Simulation summary

| compound | symmetry | case | functional | shortest Fe–S bond length, q = -1 [angstrom] | Fe dopant offset from the lattice site at q = -1 [angstrom] |
|---|---|---|---|---|---|
| molybdenite (MoS$_2$) | P6$_3$/mmc | Fe$_\text{Mo}$ | r2SCAN+rVV10 | 2.25 | 0.20 |